DFT results

spinel ZnGa2O4 (Fd-3m) | DFT-r2SCAN | density: 6.18 g/cm³ | energy above competing phases: -54 meV/atom | cohesive energy: 4.66 eV/atom; vs expt.: density = 6.1544 g/cm³
Hg3Te2Cl2 (I213) | r2SCAN+rVV10 | density: 7.63 g/cm³ | energy above competing phases: -58 meV/atom | cohesive energy: 1.96 eV/atom; vs expt.: density = 7.12 g/cm³ (powder)
LiAgO2 (P21/c) | DFT-r2SCAN | density: 5.42 g/cm³ | energy above competing phases: 24 meV/atom | cohesive energy: 3.41 eV/atom
Ti2Ta2NbC5 (R3m, No. 160) | DFT-r2SCAN | density: 9.41 g/cm³ | cohesive energy: 7.79 eV/atom | states at Fermi level: 0.29 per eV per atom